First-principles data

When the band of the Si-H stretch of SiH bonded to two Cl and Si (one mode per cell) at the reacting site after the step SiHCl3(g) → SiHCl2* + Cl* (at two bonded surface atoms (bare Si and bare Si)) on otherwise H-saturated Si(110) surface (computational cell 1.3 nm² in area) is calculated with r2SCAN+rVV10 (remark: the product may have lower forms), the harm. freq. is 2257 cm⁻¹, the anharmonic frequency (Morse estimate) is 2178 cm⁻¹ and the harmonic freq. (deuterated, H → D) is 1624 cm⁻¹.

We ran HSE06 at r2SCAN's lattice on C on Al's site next to interstitial O in α-Al2O3 (R-3c) (charge -1, C1 symmetry, local vibrational mode: the 2nd highest of 3, mainly a stretch of O-C) (remark: its lab check passed, but had no case like this) and found that its harm. freq. is 1254 cm⁻¹.

When the band of the antisymmetric N-H stretch of hydrogen-bonded NH2 bonded to Si (one mode per cell) at the reacting site after the step N-H* + Hf(MeCp)2Me(OMe) → N-Hf(MeCp)2(OMe)* + CH4 on (0001) surface of β-Si₃N₄ bearing 6.0 NH₂ and 6.0 NH per square nanometer (computational cell 1.5 nm² in area) is calculated with DFT (PBEsol) (remark: such values missed their lab check in r2SCAN+rVV10; the product may have lower forms), the harm. freq. is 3507 cm⁻¹.

When the band of the umbrella of CH3 bonded to C (one mode per cell) at the reacting site after the step O-H* + Si(nPr)(OMe)3 → O-Si(nPr)(OMe)2* + MeOH on α-cristobalite SiO₂(101) slab bearing 4.9 single silanols (≡Si-OH) per square nanometer of surface (computational cell 1.6 nm² in area) is calculated with rev-vdW-DF2 (remark: such values missed their lab check in r2SCAN+rVV10; the product may have lower forms), the harm. freq. is 1361 cm⁻¹.

When the complex formed by a N interstitial and a H interstitial in gallium mononitride (GaN) (charge +1, C1 symmetry, local vibrational mode: the 3rd highest of 7, mainly a stretch of N-N) is calculated with PBEsol at r2SCAN's lattice, the harm. freq. is 1267 cm⁻¹.

When a gain peak (mostly the O-H stretch of OH bonded to two Hf) in the infrared difference spectrum (after less before, reacting groups only, field normal to the surface, 20 cm-1 line width) of the step O-H* + SiMe3(NMe2) → O-SiMe3* + HNMe2 on hydroxylated monoclinic HfO2(-111), with 2.3 terminal OH and 2.3 bridging OH per nm² (1.3 nm² cell) is calculated with r2SCAN+rVV10 (remark: such values missed their lab check in r2SCAN+rVV10; the product may have lower forms), the harm. freq. is 3747 cm⁻¹.

We ran DFT (PBEsol) on the band of the rock of SiH3 bonded to C (mixed with the motion of the slab's own bonds; the higher in wavenumber of 2 such; one mode per cell) at the reacting site after the step SiH4(g) → SiH3* + H* (at two bonded surface atoms (bare Si and bare C)) on otherwise H-saturated 4H-SiC(112̄0) surface (computational cell 1.1 nm² in area) (remark: the product may have lower forms) and found that its harm. freq. is 616 cm⁻¹.

When the band of the wag of CH2 bonded to C and N (2 modes per cell) at the reacting site after the step N-H* + Hf(NEtMe)4 → N-Hf(NEtMe)3* + HNEtMe on AlN(10-10), with one NH2 on each top Al and one H on each top N (0.9 nm² cell) is calculated with rev-vdW-DF2 (remark: the product may have lower forms), the intensity-weighted average harmonic wavenumber is 1321 cm⁻¹.